triclinic As₄SO₃ (P1, triclinic) was studied in rVV10 (remark: doubtful: the cell and its end members may not have kept one structure), where its energy of mixing from AsS and AsO in the C2/m structure equals 34.79 meV/atom.
A (11-20) film of Mo₂C (thickness ~10 Å, Ti replacing the outermost Mo atoms) was studied in HSE, where its computed band gap equals 0.0 eV.
Pd substituting for Au in Y2Rh3Au (R-3m) (1 in 4) was studied in r²SCAN, where its substitution energy equals -0.2 eV.
Within HSE, a Te dopant on a Bi site (site 2 of 2) in triclinic BaBiO₃ (P-1, triclinic) (1-in-6 replacement) is found to have a substitution energy of -1.1 eV.